| Formula | Space group | Case | Method | Remark | Result |
|---|---|---|---|---|---|
| TaN | P-6m2 | dissolved Ag, rich limits set by the pure elements or spontaneous vacancies, ignoring other compounds | optB86b-vdW on r²SCAN geometries | the same calculation in r2SCAN missed its lab check | equilibrium activation energy of diffusion by Ta vacancies, from its most stable site (Ta-rich) 6.10 eV; equilibrium activation energy of diffusion by Ta vacancies, from its most stable site (N-rich) 3.43 eV |
| the reaction MoOF4* + Zn* → MoOF3* + ZnF* on Mo(110) | - | - | harmonic transition-state theory on rev-vdW-DF2 | this method missed its lab check on barriers; only an estimate, as no saddle converged; further bonds break past the saddle | log10 of the forward rate constant in s⁻¹ (200 °C, per site at unit coverages) 8.7; log10 of the forward rate constant in s⁻¹ (300 °C, per site at unit coverages) 9.7; log10 of the forward rate constant in s⁻¹ (400 °C, per site at unit coverages) 10.3; log10 of the backward rate constant in s⁻¹ (300 °C, per site at unit coverages) 6.5 |
| amorphous oxide with a metal composition of In:Ga:Zn = 3:1:2 | - | O atom (bonded to 1 In, 1 Ga and 2 Zn at 1.85 to 2.25 Å), pristine, quenched model 3 | HSE06 on r²SCAN geometries | such values missed their lab check; a learned potential made the glass | quadrupole coupling C_Q of ¹⁷O -2.95 MHz |
| gaseous Zr(NH2)3(NMe2) | - | name: triamido(dimethylamido)zirconium | r²SCAN-D4//ωB97X-D3(BJ) | not checked against measurements | vertical ionization energy 7.58 eV; adiabatic ionization energy 6.83 eV |
| bare amorphous InGaZnO4 | - | C atom (bonded to 3 H and N; C-N 1.48 Å) of intact adsorbed (3-dimethylaminopropyl)dimethylindium, coverage 0.86 per nm² | r²SCAN on r²SCAN+rVV10 geometries | one small patch, and a learned potential made the glass; partly dissociated, with a bond stretched by over 18%; at best metastable, as a reacted form is lower | Bader charge of C (ground state) 0.26 e; Bader charge of C (with the core hole, counting its charge) -0.79 e; adsorbate's gain of Bader electrons with the core hole (which overstates the charge transfer) 0.11 |
| ZB AsGa | - | Na interstitial defect (Na_{i}), q = +1, without phonon-carrier scattering | HSE06 (partly with r²SCAN force constants) + T-matrix and Boltzmann transport | the same calculation in r2SCAN missed its lab check on dopants that give free carriers; the defect's scattering is probably a little low | threshold defect concentration (lowering the lattice thermal conductivity at 300 K by 10%) 2.5e+19 cm⁻³; threshold defect concentration (lowering the lattice thermal conductivity at 300 K by 50%) 4.9e+20 cm⁻³ |
| pre-reaction adduct for gas-phase formation of Mo(CH3)Cl4 and SiCl(OSiH3)3 from MoCl5 and Si(CH3)(OSiH3)3 | - | doublet; second reactant: a molecular model of a methyl; surface modeled: a low-k organosilicate | ωB97X-D3(BJ) | - | entropy at 298 K and 1 bar relative to the separated reactants -206.0 J/(mol K); Mo-O distance (additional bond between the two reactants) 2.29 Å; Mo-O Mayer bond order (additional bond between the two reactants) 0.23; total Hirshfeld charge on the first reactant's atoms 0.01 e; net spin population on the first reactant's atoms 0.98 |
| intermetallic RhAl | Pm-3m, no. 221 | N trapped at a vacancy of Al, 4 Al and 1 Rh around N, with one Rh hop giving V_Rh + Rh_Al | PBEsol on rescaled r²SCAN geometries | not checked against measurements | binding energy of interstitial N to the vacancy (positive if they attract, without zero-point energy) 0.28 eV; binding energy of interstitial N to the vacancy (positive if they attract, with zero-point energy from r2SCAN) 0.28 eV |
| the gas-phase dissociative ionization e⁻ + GeMe3(OSiH3) → GeMe3 + SiH3O⁺ (rearranged) + 2 e⁻ | - | - | B2GP-PLYP-D3(BJ)//ωB97X-D3(BJ) | not checked against measurements | thermochemical threshold energy at 0 K 11.02 eV |
| wz-Al0.75Sc0.25N:Zn,Hf with 2.08% Zn and 2.08% Hf as percentages of all cation sites | - | cell and ions relaxed to zero stress, single Al34Sc12HfZnN48 SQS cell | r²SCAN+rVV10 | - | mean Bader charge of Al 2.49 e; mean Bader charge of Sc 1.89 e; mean Bader charge of Zn 1.08 e; mean Bader charge of Hf 2.35 e; mean Bader charge of N -2.31 e |
| rutile O2Sn | P4_2/mnm, no. 136 | complex of Al at the Sn position and an O vacancy (Al_{Sn}–V_{O}), charge +2, spin 1/2, about Cs symmetry, nucleus: Al with 5 O at 1.79 to 2.03 Å, part of the defect, 2.03 Å from the atom with the most spin | PBEsol on HSE06 geometries | - | quadrupole coupling eQVzz/h of ²⁷Al 8.32 MHz; net spin on the atom (in its Voronoi cell) -0.007 electrons |
| gaseous Cr(mmp)3 | - | mmp: 1-methoxy-2-methyl-2-propoxo | PBE0-D3(BJ) | - | energy of the broken-symmetry doublet relative to the quartet 84.9 kJ/mol |
| VN(111)/Pca2_1-ZrO2(111)/VN(111) junction in short circuit with N termination of both electrodes | - | 6 cation layers thick, VN (NaCl structure) strained to the film's in-plane lattice, single-domain state, abrupt interfaces, polarization zero at cubic fluorite | LDA on r²SCAN+rVV10 geometries | the same calculation in r2SCAN+rVV10 missed its lab check; the electrode is strained by up to 6.5%; an electrode reconstructed; includes any change in the interface's bonding | change in the electron barrier on polarization switching (pointing away from the electrode minus toward it) -0.32 eV |
| an O vacancy near the interface of amorphous Al2O3 on amorphous InGaZnO4 | - | 2.4 Å into the amorphous InGaZnO4 from interface 1, total charge 0, reaction: the O vacancy + H2 → 2 H on its cations | r²SCAN+rVV10 + transition-state theory with a kT/h prefactor | one path at one site in one model; the H2 is bound to the site; may include a change elsewhere in the stack; not checked against measurements | log10 of the zero-point-corrected reverse rate per second (at 125 °C) -6.4; log10 of the zero-point-corrected reverse rate per second (at 400 °C) 1.7 |
| (Mg, F) co-doped rutile TiO2 with 1 Mg replacing Ti and 2 F replacing O in 8 formula units | - | stress-free C2/m cell, most stable ordering found, in the frame of the ideal rutile cell with a ≤ b | r²SCAN+rVV10 | not checked against measurements | lattice constant a 4.613 Å; lattice constant b 4.613 Å; lattice constant c 2.959 Å; volume per formula unit 31.47 Å³; largest deviation of a cell angle from 90° 1.3 degrees |
| alpha-cristobalite SiO2 (101) surface carrying 4.9 × 10¹⁴ single silanols/cm² | - | band of the antisymmetric deformation of CH3 bonded to C (mixed with the scissor of CH2 bonded to C and N; antisymmetric deformation of CH3 bonded to N; 8 modes per cell) at the reacting site after the step O-H* + Hf(NEtMe)4 → O-Hf(NEtMe)3* + HNEtMe, lateral cell size 1.6 nm² | rev-vdW-DF2 | not checked against measurements; the product may have lower forms | infrared intensity (per cell, field normal to the surface) 7.3 km/mol |
| amorphous oxide with a metal composition of In:Ga:Zn = 1:4:1 | - | Ga atom (bonded to 4 O; 3.58 Å from the defect) at interstitial H (charge +1; as a hydroxyl; nearest metals Ga at 2.5 Å, Zn at 2.5 Å, In at 3.0 Å, Ga at 3.4 Å and In at 3.4 Å) | HSE06 on r²SCAN geometries | such values missed their lab check; a learned potential made the glass | quadrupole coupling C_Q of ⁷¹Ga 20.0 MHz |
| gaseous FeI2(CO) | - | name: carbonyldiiodoiron | ωB97M-V//ωB97X-D3(BJ) | not checked against measurements | adiabatic electron affinity 2.74 eV |
| the reaction CHCHCHCHCHCHO* + O* → CHCHCHCHCHCO* + OH* on Rh(111) | - | - | rev-vdW-DF2 | this method missed its lab check | activation barrier from the separately adsorbed reactants 1.46 eV |
| the gas-phase dissociative electron attachment e⁻ + MeCH=NH → CH2CHNH⁻ + H | - | parent molecule: ethanimine | B2GP-PLYP-D3(BJ)//ωB97X-D3(BJ) | not checked against measurements | thermochemical threshold energy at 0 K 2.68 eV |
| B3 AlAs | - | complex of C at the As position and O at the As position (C_{As}–O_{As}), ground-state configuration in each charge state | DFT-HSE06 | not checked against measurements | lowest principal value of the elastic dipole (positive if it expands the crystal) (charge 0) -28.0 eV; middle principal value of the elastic dipole (positive if it expands the crystal) (charge 0) -27.8 eV; highest principal value of the elastic dipole (positive if it expands the crystal) (charge 0) -12.7 eV |
| nitrogen-doped polar orthorhombic Hf0.5Zr0.5O2 (space group Pca2_1), N on 3.12% of anion sites, compensating V_O on 1.56% of O sites | - | (001) film, equibiaxial strain +2%, one SQS realization, cell contents Hf16Zr16O61N2 | r²SCAN+rVV10 | not checked against measurements | mean static permittivity (at fixed strain) 24.9; static permittivity normal to the film (at fixed strain) 25.8; mean optical permittivity 4.96; static permittivity along the long axis a (at fixed strain) 21.5; static permittivity along b (at fixed strain) 27.5; static permittivity along the polar axis c (at fixed strain) 25.8 |
| amorphous oxide with a metal composition of In:Ga:Zn = 1:1:4 | - | 48 Zn atoms, pristine, quenched model 4 | DFT-r2SCAN | not checked against measurements; a learned potential made the glass | standard deviation over atoms of the initial-state Zn 1s shift 0.34 eV; lowest initial-state Zn 1s binding-energy shift (relative to their mean) -0.53 eV; highest initial-state Zn 1s binding-energy shift (relative to their mean) 0.83 eV |
| zinc and hafnium co-doped AlN, hexagonal BN-like polymorph with planarity enforced, 4.17% and 4.17% of cation sites respectively | - | cell and ions relaxed to zero stress, single Al44Zn2Hf2N48 SQS cell | r²SCAN+rVV10 | not checked against measurements | lattice constant a 3.314 Å; lattice constant c 4.187 Å |
| wurtzite ZnO | P63mc | interstitial P | DFT-HSE06 | - | distance from the P atom to its nearest neighbour, O (charge +1) 1.59 Å |
| titanium silicide (TiSi2) | Cmcm, no. 63 | Si vacancy (V_{Si}), Si 4c site with nearest-neighbor Si at 2.38 Å | PBEsol + dilute-defect thermodynamics | not checked against measurements | effective formation energy at low temperature (stoichiometric crystal) 1.03 eV |
| Ir single atom on defective free-standing 1H-MoS2 monolayer with a four-atom vacancy (1 Mo + 3 neighbouring S) cut from the upper side | - | - | r²SCAN+rVV10 | not checked against measurements; the top is a crossing of two electronic states; leaving the opening costs more | barrier to pass through the sheet from where it lands (from above) 0.05 eV; barrier to pass through the sheet from where it lands (from below) 0.12 eV |
| intermetallic ScAl | Pm-3m, no. 221 | F trapped at a vacancy of Al, F with 1 Al and 4 Sc neighbors, including Al vacancy formation, chemical potentials from gaseous F2 for F and the pure element for Al | RPBE on rescaled r²SCAN geometries | not checked against measurements | solution energy (without zero-point energy) -2.50 eV; solution energy (with zero-point energy from r2SCAN) -2.49 eV |
| HCOO on EtCp-precovered Ru(0001) (1.9 EtCp/nm²) | - | simulation cell of 1.59 nm² in the surface plane | optB88-vdW//rev-vdW-DF2 | the same calculation in rev-vdW-DF2 missed its lab check on clean surfaces; the clean surface's cell may differ in width | change in adsorption energy from the clean surface (positive if weaker) -0.19 eV |
| bixbyite In2O3 | - | Co at the In position (Co_{In}), ground-state configuration in each charge state | DD-r²SCAN | not checked against measurements | relaxation volume (charge +1, Fermi level at the valence band top) -11.6 Å³; relaxation volume (charge +1, Fermi level at the conduction band bottom) -5.9 Å³ |
| polar orthorhombic (Pca21) ZrO2 with Sc on 12.5% of the cation sites and compensating vacancies on 3.12% of the O sites | - | zero external stress, one Zr28Sc4O62 SQS supercell, one domain, index 1 for the long axis and 3 for the polar axis, pointing along P relative to fluorite | r²SCAN+rVV10 | not checked against measurements; the polar phase is strongly distorted | piezoelectric constant e31 1.83 C/m²; piezoelectric constant e32 -1.68 C/m²; piezoelectric constant e15 0.11 C/m²; piezoelectric constant e24 0.92 C/m² |
| layered hexagonal (held flat) Al0.67Sc0.33N with Be on 6.25% of the cation sites and compensating vacancies on 2.08% of the N sites | - | stress-free, one quasi-random Al29Sc16Be3N47 cell | HSE06 on r²SCAN+rVV10 geometries | not checked against measurements | energy relative to the wurtzite phase 92.2 meV per formula unit |